Simulation summary

According to TASK on r²SCAN+rVV10 geometries, a (001)-oriented SrRuO3/P4mm-BaTiO3/SrRuO3 heterostructure with RuO2-terminated electrodes under short-circuit boundary conditions (17 cation planes thick, ending in BaO, cubic perovskite SrRuO3 strained to fit the film, abrupt single-domain model, with Pb in place of all the outermost cations at its top interface) (remark: not checked against measurements; sensitive to spin; a band edge is near the Fermi level in r2SCAN+rVV10, so carriers may spill into the film; such voltages were far off in lab checks, mostly with the wrong sign) has a built-in voltage (top electron barrier minus bottom, at zero displacement field) of -0.06 V. At the LDA on r²SCAN+rVV10 geometries level, a shorted capacitor of polar (Pca21) Hf0.5Zr0.5O2 (001) between Mo(110) electrodes (8 cation planes thick, ordered alloy, bcc Mo strained to fit the film, abrupt single-domain model, polarization counted from cubic fluorite, with 1/2 O removed and 1/2 F added for each outermost cation at its top interface) (remark: not checked against measurements; such voltages were far off in lab checks, mostly with the wrong sign) shows a built-in voltage (top electron barrier minus bottom, at zero displacement field) of -0.02 V. At the r²SCAN+rVV10 level, a shorted FeCAP made of (111)-oriented Pca21 Hf0.5Zr0.5O2 and Ru(0001) electrodes (6 cation planes thick, ordered alloy, hcp Ru strained to fit the film, abrupt single-domain model, polarization counted from cubic fluorite, with Y in place of all the outermost cations and 1/2 O removed for each outermost cation at its top interface) (remark: not checked against measurements; such voltages were far off in lab checks, mostly with the wrong sign) shows a built-in voltage (top electron barrier minus bottom, at zero displacement field) of 0.44 V. At the LDA on r²SCAN+rVV10 geometries level, a shorted capacitor of polar (Pca21) Hf0.5Zr0.5O2 (001) between W(110) electrodes (8 cation planes thick, ordered alloy, bcc W strained to fit the film, abrupt single-domain model, polarization counted from cubic fluorite, with Ti in place of all the outermost cations at its top interface) (remark: not checked against measurements; such voltages were far off in lab checks, mostly with the wrong sign) shows a built-in voltage (top electron barrier minus bottom, at zero displacement field) of 0.08 V. According to LDA on r²SCAN+rVV10 geometries, a shorted capacitor of tetragonal (P4mm) PbTiO3 (001) between SrO-ended SrRuO3(001) electrodes (17 cation planes thick, ending in TiO2, cubic perovskite SrRuO3 strained to fit the film, abrupt single-domain model, with Hf in place of all the outermost cations at its top interface) (remark: not checked against measurements; sensitive to spin; a band edge is near the Fermi level in r2SCAN+rVV10, so carriers may spill into the film; carriers spilled into the film in r2SCAN+rVV10, so barriers and fields reflect a pinned band edge, not the interface; such voltages were far off in lab checks, mostly with the wrong sign) has a built-in voltage (top electron barrier minus bottom, at zero displacement field) of -0.22 V. According to LDA on r²SCAN+rVV10 geometries, a polar tetragonal (P4mm) PbTiO3(001) slab between the (001) faces of two short-circuited platinum electrodes (17 cation planes thick, ending in TiO2, fcc Pt strained to fit the film, abrupt single-domain model, with Nb in place of all the outermost cations at its top interface) (remark: not checked against measurements; a band edge may be pinned at the Fermi level; such voltages were far off in lab checks, mostly with the wrong sign) has a built-in voltage (top electron barrier minus bottom, at zero displacement field) of -0.14 V. At the RPBE on r²SCAN+rVV10 geometries level, a shorted capacitor of wurtzite Al0.67Sc0.33N (0001) on Pt(111) and under Al(111) (8 cation planes thick, ordered alloy with zigzag chains of the rarer cation, fcc Pt and fcc Al strained to fit the film, abrupt single-domain model) (remark: not checked against measurements; an electrode reconstructed; such voltages were far off in lab checks, mostly with the wrong sign) shows a built-in voltage (top electron barrier minus bottom, at zero displacement field) of -0.85 V. At the r²SCAN+rVV10 level, FE BaTiO3 (tetragonal, P4mm, (001) orientation) contacted on both sides by TiC(001) electrodes shorted together (16 cation planes thick, ending in TiO2 below and BaO above, rock-salt TiC strained to fit the film, abrupt single-domain model) (remark: not checked against measurements; the electrode is strained by up to 8.2%; sensitive to the k-mesh; carriers spilled into the film in r2SCAN+rVV10, so barriers and fields reflect a pinned band edge, not the interface; such voltages were far off in lab checks, mostly with the wrong sign) shows a built-in voltage (top electron barrier minus bottom, at zero displacement field) of -0.20 V.